First-principles data

Formula & Symmetry & Method & Volume [Å³/atom] \\
\hline
orthorhombic HfNiSi & Pnma, orthorhombic & r2SCAN & 14.4 \\
monoclinic Cr22VReO72 & Pm, monoclinic & r2SCAN+rVV10 & 13.7 \\